Calculated properties

At the r2SCAN level, MgHf₆N₃S₆ [P3̄1m, No. 162] shows a bulk modulus B0 of 95 GPa. According to PBEsol, CeCoGa [C2/m, No. 12] has a bulk modulus B0 of 98 GPa. At the r2SCAN+rVV10 level, Ca3C18F2 [P3m1] shows a bulk modulus B0 of 150 GPa. According to r2SCAN, ScMgHfGaB₅ [P3̄m1, No. 164] has a bulk modulus B0 of 156 GPa. According to r2SCAN+U, BaSrCoUO₆ [P4₂/n, No. 86] has a bulk modulus B0 of 123 GPa. At the r2SCAN level, Ba₄GeSe₂ [I4̄2d, No. 122] shows a bulk modulus B0 of 28 GPa. At the r2SCAN+U level, CuMgO₂ [Cmme, No. 67] shows a bulk modulus B0 of 165 GPa. According to r2SCAN, schafarzikite-type ZnSb₂O₄ has a bulk modulus B0 of 54 GPa. According to r2SCAN+U+rVV10, V₂F₉ [Cc, No. 9] has a bulk modulus B0 of 24 GPa. As measured, BeB2 (phase not stated) has a bulk modulus of 163 GPa (ceramic, contains small amount of Be2B, density 2.25 g/cm3). At the r2SCAN level, BeB2 [Cmcm] shows a bulk modulus B0 of 176 GPa. At the r2SCAN level, Y₂Th₂UO₁₀ [R3̄m, No. 166] shows a bulk modulus B0 of 185 GPa. According to r2SCAN, Cd₃In₃As₂PSe₃ [P3m1, No. 156] has a bulk modulus B0 of 56 GPa.